DFT results

At the r²SCAN on HSE06 geometries level, Si incorporated on the Al sublattice complexed with Ca incorporated on the Al sublattice (Si_Al–Ca_Al) in AlN (charge +1, spin 1/2, about C1 symmetry, nucleus: N with 4 Al at 1.86 to 1.90 Å, 2.79 Å from the atom with the most spin) (remark: in a test radical the isotropic part was over 25% off the all-electron value) shows an isotropic part of the nitrogen-14 hyperfine tensor of 4.63 MHz and a nitrogen-14 anisotropic hyperfine parameter (A∥ − a)/2 of 3.47 MHz.
At the HSE06 hybrid DFT level, interstitial Ag in wurtzite GaN in P63mc (charge +2, spin 1/2, about Cs symmetry, nucleus: N with 4 Ga at 1.94 to 1.95 Å, 2.76 Å from the atom with the most spin) shows an isotropic part of the nitrogen-14 hyperfine tensor of 7.12 MHz, a nitrogen-14 anisotropic hyperfine parameter (A∥ − a)/2 of 3.14 MHz, a ¹⁴N quadrupole coupling constant e²qQ/h of 0.26 MHz, a η_Q of 0.34, an integrated spin magnetization in the atom's Voronoi volume of 0.056 electrons and a s-projected spin magnetization within the atom's PAW sphere of 0.003 electrons.
At the HSE06 hybrid DFT level, a vacancy on the B sublattice complexed with a N-on-B antisite defect (V_B–N_B) in hexagonal BN (at the measured lattice, charge +1, spin 1, about C2v symmetry, nucleus: N with 1 N at 1.39 Å and 2 B at 1.47 to 1.48 Å, 1.39 Å from the atom with the most spin, mean of 2 alike) shows an isotropic part of the nitrogen-14 hyperfine tensor of -0.41 MHz, a nitrogen-14 anisotropic hyperfine parameter (A∥ − a)/2 of 2.66 MHz, a ¹⁴N quadrupole coupling constant e²qQ/h of 3.81 MHz, a η_Q of 0.26, an integrated spin magnetization in the atom's Voronoi volume of 0.093 electrons and a site-projected net spin of p character (PAW sphere) of 0.050 electrons.
At the r²SCAN on HSE06 geometries level, Hf incorporated on the Si sublattice complexed with Al incorporated on the Si sublattice (Hf_Si–Al_Si) in β-N4Si3 in P63/m (charge 0, spin 1/2, about Cs symmetry, nucleus: N with 3 Si at 1.75 to 1.77 Å, 2.83 Å from the atom with the most spin, mean of 2 alike) (remark: in a test radical the isotropic part was over 25% off the all-electron value) shows an isotropic part of the nitrogen-14 hyperfine tensor of 9.86 MHz and a nitrogen-14 anisotropic hyperfine parameter (A∥ − a)/2 of 6.11 MHz.
According to r²SCAN on HSE06 geometries, La on Zr's site next to N on O's site in monoclinic ZrO2 in P21/c (charge +1, spin 1/2, on the O site with 3 Zr at a mean 2.09 Å, about C1 symmetry, nucleus: N with 1 O at 1.38 Å, 2 Zr at 2.18 to 2.31 Å and 1 La at 2.94 Å, part of the defect and with the most spin) (remark: in a test radical the isotropic part was over 25% off the all-electron value) has an isotropic part of the nitrogen-14 hyperfine tensor of 55.7 MHz and a nitrogen-14 anisotropic hyperfine parameter (A∥ − a)/2 of 39.8 MHz.
According to DD-PBE0 on HSE06 geometries, N incorporated on the O sublattice complexed with N incorporated on the O sublattice (N_O–N_O) in tetragonal HfO4Si in I41/amd (charge -1, spin 1/2, about C1 symmetry, nucleus: N with 1 Si at 1.65 Å and 2 Hf at 2.03 to 2.19 Å, part of the defect, 2.74 Å from the atom with the most spin) (remark: this charge is never the stable one) has an isotropic part of the nitrogen-14 hyperfine tensor of 11.8 MHz, a nitrogen-14 anisotropic hyperfine parameter (A∥ − a)/2 of 7.29 MHz, a ¹⁴N quadrupole coupling constant e²qQ/h of 1.11 MHz and an integrated spin magnetization in the atom's Voronoi volume of 0.140 electrons.
According to r²SCAN on HSE06 geometries, a substitutional N impurity complexed with a substitutional Be impurity (N_C–Be_C) in cubic C in Fd-3m (charge 0, spin 1/2, about Cs symmetry, nucleus: N with 3 C at 1.50 to 1.51 Å and 1 Be at 1.62 Å, part of the defect, 2.75 Å from the atom with the most spin) (remark: in a test radical the isotropic part was over 25% off the all-electron value) has an isotropic part of the nitrogen-14 hyperfine tensor of -0.65 MHz and a nitrogen-14 anisotropic hyperfine parameter (A∥ − a)/2 of 0.34 MHz.